{"compound": "ScRh2Ge", "space_group": "I4/mmm", "method": "r²SCAN", "computed Eg [eV]": 0.00}
{"compound": "Co3GeSe5", "space_group": "P2/m", "method": "HSE", "computed Eg [eV]": 0.00}
{"compound": "BaAg2Cl8", "space_group": "I422", "method": "HSE", "computed Eg [eV]": 1.63}
{"compound": "RbK2Sn2Br7", "space_group": "Imm2", "method": "r2SCAN+rVV10", "computed Eg [eV]": 1.96}
{"compound": "MnHfF6", "space_group": "R-3", "method": "HSE", "computed Eg [eV]": 6.23}
{"compound": "K2HgUI6", "space_group": "R3", "method": "HSE", "computed Eg [eV]": 1.91}
{"compound": "C15H14BrN2O3V", "space_group": "Pc", "method": "r2SCAN+rVV10", "computed Eg [eV]": 2.60}
{"compound": "Ba5ZnAl5", "space_group": "P-6m2", "method": "r²SCAN", "computed Eg [eV]": 0.00}